Simulation summary

The As–Te complex (As_Ga–Te_As) in zincblende GaAs (charge 0, spin 1/2, about C3v symmetry, nucleus: As with 4 Ga at 2.45 to 2.46 Å, 6.15 Å from the atom with the most spin, mean of 6 alike) was studied in DD-PBE0 on HSE06 geometries, where its integrated spin magnetization in the atom's Voronoi volume equals 0.006 electrons.
Within DFT-HSE06, the Y–Zr complex (Y_Hf–Zr_Hf) in HfO₂ (Pca2₁) (charge 0, spin 1/2, about C1 symmetry, nucleus: Zr with 7 O at 2.04 to 2.25 Å, part of the defect, 4.38 Å from the atom with the most spin) (remark: the electron may be partly the host's own) is found to have an integrated spin magnetization in the atom's Voronoi volume of 0.000 electrons.
Within r²SCAN on HSE06 geometries, the C–vacancy complex (C_Al–Va_Al) in alpha-Al₂O₃ (charge 0, spin 1, about C1 symmetry, nucleus: C with 3 O at 1.28 to 1.29 Å, part of the defect, 6.87 Å from the atom with the most spin) (remark: the ground state is unsure) is found to have an integrated spin magnetization in the atom's Voronoi volume of -0.001 electrons.
A Ga atom occupying a Si lattice site in 4H-SiC (4H polytype, charge 0, spin 1/2, on the hexagonal site of Si, about C1 symmetry, nucleus: C with 4 Si at 1.89 to 1.90 Å, 6.27 Å from the atom with the most spin) was studied in r²SCAN on HSE06 geometries, where its integrated spin magnetization in the atom's Voronoi volume equals 0.054 electrons.
W on Zr's site in monoclinic ZrO2 (P21/c) (charge 0, spin 1, about C1 symmetry, nucleus: Zr with 7 O at 2.05 to 2.28 Å, 3.44 Å from the atom with the most spin) was studied in PBEsol on HSE06 geometries, where its integrated spin magnetization in the atom's Voronoi volume equals 0.016 electrons.
The Ca–Hf complex (Ca_Y–Hf_Y) in bixbyite Y₂O₃ (charge -1, spin 1/2, on the Y site with 6 O at a mean 2.28 Å and the Y site with 6 O at a mean 2.28 Å, about C1 symmetry, nucleus: Y with 6 O at 2.24 to 2.38 Å, 3.79 Å from the atom with the most spin) was studied in DFT-HSE06, where its integrated spin magnetization in the atom's Voronoi volume equals 0.129 electrons, its s-orbital spin population in the atom's PAW sphere equals 0.005 electrons, its integrated p spin density inside the atomic PAW sphere equals 0.019 electrons, its atomic d spin population ρd (PAW sphere) equals 0.060 electrons and its f component of the site's PAW-sphere spin magnetisation equals 0.004 electrons.
Within r²SCAN on HSE06 geometries, the La–Sc complex (La_Zr–Sc_Hf) in HfZrO₄ (Pc) (polar orthorhombic phase, Hf and Zr in alternate (001) planes, charge -1, spin 1/2, about C1 symmetry, nucleus: La with 8 O at 2.30 to 2.93 Å, part of the defect, 2.31 Å from the atom with the most spin) (remark: this charge is never the stable one) is found to have an integrated spin magnetization in the atom's Voronoi volume of 0.034 electrons.
Within DD-PBE0 on HSE06 geometries, a Tc atom occupying a Si lattice site in beta-Si₃N₄ (charge -2, spin 1/2, about C1 symmetry, nucleus: Si with 4 N at 1.64 to 1.77 Å, 2.94 Å from the atom with the most spin) is found to have an integrated spin magnetization in the atom's Voronoi volume of 0.005 electrons.
Tc on Ti's site in rutile TiO2 (P42/mnm) (charge -1, spin 1, about D2h symmetry, nucleus: Ti with 6 O at 1.93 to 1.99 Å, 3.58 Å from the atom with the most spin, mean of 4 alike) was studied in r²SCAN on HSE06 geometries, where its integrated spin magnetization in the atom's Voronoi volume equals 0.026 electrons.
Within r²SCAN on HSE06 geometries, the Si–O complex (Si_La–Oᵢ) in hexagonal La₂O₃ (charge +2, spin 1/2, about Cs symmetry, nucleus: La with 7 O at 2.33 to 2.69 Å, 3.55 Å from the atom with the most spin) is found to have an integrated spin magnetization in the atom's Voronoi volume of 0.007 electrons.
The S–vacancy complex (S_O–Va_Si) in alpha-quartz SiO₂ (charge +1, spin 1/2, about C1 symmetry, nucleus: S with 2 O at 1.57 to 1.59 Å, part of the defect and with the most spin) was studied in DFT-HSE06 (remark: this charge is never the stable one), where its integrated spin magnetization in the atom's Voronoi volume equals 0.533 electrons, its s-orbital spin population in the atom's PAW sphere equals 0.027 electrons, its integrated p spin density inside the atomic PAW sphere equals 0.351 electrons and its atomic d spin population ρd (PAW sphere) equals 0.018 electrons.
The Mg–vacancy pair (Mg_C–Va_C) in C (Fd3̄m) (charge -3, spin 1/2, about Ci symmetry, nucleus: C with 4 C at 1.53 to 1.55 Å, 2.42 Å from the atom with the most spin, mean of 2 alike) was studied in r²SCAN on HSE06 geometries, where its integrated spin magnetization in the atom's Voronoi volume equals 0.015 electrons.
Within PBEsol on HSE06 geometries, B on Al's site next to Sc on Al's site in wurtzite AlN (P63mc) (charge -1, spin 1/2, about C1 symmetry, nucleus: Al with 4 N at 1.88 to 1.90 Å, 5.31 Å from the atom with the most spin) is found to have an integrated spin magnetization in the atom's Voronoi volume of 0.015 electrons.
Within r²SCAN on HSE06 geometries, Be on Si's site in diamond cubic Si (Fd-3m) (charge -1, spin 1/2, about Cs symmetry, nucleus: Si with 1 Be at 2.33 Å and 3 Si at 2.35 to 2.36 Å, with the most spin) (remark: probably depends on the cell's size) is found to have an integrated spin magnetization in the atom's Voronoi volume of 0.146 electrons.
Within PBEsol on HSE06 geometries, the Si–Si complex (Si_Hf–Si_Hf) in HfSiO₄ (I4₁/amd) (charge +1, spin 1/2, about C1 symmetry, nucleus: Si with 4 O at 1.59 to 1.68 Å, part of the defect, 3.97 Å from the atom with the most spin) is found to have an integrated spin magnetization in the atom's Voronoi volume of 0.000 electrons.
The Sb–vacancy complex (Sb_Ge–Va_Ge) in rutile GeO₂ (charge -2, spin 1/2, about C1 symmetry, nucleus: Sb with 6 O at 1.86 to 2.04 Å, part of the defect, 4.44 Å from the atom with the most spin) was studied in DD-PBE0 on HSE06 geometries, where its integrated spin magnetization in the atom's Voronoi volume equals 0.000 electrons.
Cl on O's site next to Li on Ga's site in beta-Ga2O3 (C2/m) (charge +1, spin 1, on the Ga site with 4 O at a mean 1.84 Å and the O site with 3 Ga at a mean 1.91 Å, about Cs symmetry, nucleus: Ga with 4 O at 1.82 to 1.89 Å, 1.89 Å from the atom with the most spin, mean of 2 alike) was studied in PBEsol on HSE06 geometries, where its integrated spin magnetization in the atom's Voronoi volume equals -0.003 electrons.
Within PBEsol on HSE06 geometries, the vacancy–H complex (Va_P–Hᵢ) in 3C-GaP (charge +1, spin 1/2, about Cs symmetry, nucleus: P with 4 Ga at 2.34 to 2.36 Å, 2.34 Å from the atom with the most spin) (remark: this charge is never the stable one) is found to have an integrated spin magnetization in the atom's Voronoi volume of 0.061 electrons.
Within PBEsol on HSE06 geometries, a Ga atom occupying a P lattice site in ZB InP (charge +3, spin 1/2, about Cs symmetry, nucleus: In with 4 P at 2.54 to 2.59 Å, 5.72 Å from the atom with the most spin, mean of 2 alike) (remark: this charge is never the stable one) is found to have an integrated spin magnetization in the atom's Voronoi volume of 0.018 electrons.
Mg on Zn's site next to W on In's site in InGaZnO4 (P2/m) (Ga and Zn ordered in rows, charge +2, spin 1/2, on the In site with 6 O at a mean 2.19 Å, about C1 symmetry, nucleus: W with 6 O at 1.92 to 2.04 Å, part of the defect and with the most spin) was studied in DFT-HSE06 (remark: sensitive to the k-mesh), where its integrated spin magnetization in the atom's Voronoi volume equals 0.763 electrons, its s-orbital spin population in the atom's PAW sphere equals 0.065 electrons, its integrated p spin density inside the atomic PAW sphere equals 0.002 electrons, its atomic d spin population ρd (PAW sphere) equals 0.735 electrons and its f component of the site's PAW-sphere spin magnetisation equals 0.001 electrons.
A vacancy of O next to interstitial H in ZrSiO4 (I41/amd) (charge 0, spin 1/2, about Cs symmetry, nucleus: Si with 1 H at 1.47 Å and 3 O at 1.61 to 1.62 Å, 3.2 Å from the atom with the most spin) was studied in r²SCAN on HSE06 geometries (remark: this charge is never the stable one), where its integrated spin magnetization in the atom's Voronoi volume equals 0.042 electrons.
A Rh atom occupying a Sn lattice site in tetragonal rutile SnO₂ (charge 0, spin 1/2, about D2h symmetry, nucleus: Sn with 6 O at 2.06 to 2.07 Å, 5.87 Å from the atom with the most spin, mean of 4 alike) was studied in PBEsol on HSE06 geometries, where its integrated spin magnetization in the atom's Voronoi volume equals 0.000 electrons.
Within PBEsol on HSE06 geometries, the vacancy–F complex (Va_Ge–Fᵢ) in diamond-cubic Ge (at the measured lattice, charge -1, spin 1, about Cs symmetry, nucleus: Ge with 3 Ge at 2.47 to 2.53 Å, 3.36 Å from the atom with the most spin) (remark: the ground state is unsure; probably depends on the cell's size; not a gapped ground state in this method) is found to have an integrated spin magnetization in the atom's Voronoi volume of 0.132 electrons.
Co in an interstitial position in zincblende SiGe (F4̄3m) (an ordered alloy, charge 0, spin 3/2, about Td symmetry, nucleus: Ge with 4 Si at 2.40 to 2.43 Å and 1 Co at 2.80 Å, 2.8 Å from the atom with the most spin, mean of 6 alike) was studied in DD-PBE0 on HSE06 geometries, where its integrated spin magnetization in the atom's Voronoi volume equals 0.007 electrons.